When Sc5O6 (space group C2/m) is calculated with r2SCAN+rVV10, the magnetic moment is 0.00 μB per atom.